wurtzite gallium nitride [P6_3mc, no. 186], interstitial iridium, charge +2, spin 1/2, about Cs symmetry, nucleus: Ga with 4 N at 1.92 to 1.96 Å, 5.45 Å from the atom with the most spin by HSE06 (remark: this charge is never the stable one; the isotropic part lacks core polarization) → smallest-magnitude principal value of the ⁶⁹Ga hyperfine tensor 2.29 MHz, ⁶⁹Ga A-tensor eigenvalue of intermediate magnitude 2.46 MHz, largest-magnitude principal value of the ⁶⁹Ga hyperfine tensor 8.18 MHz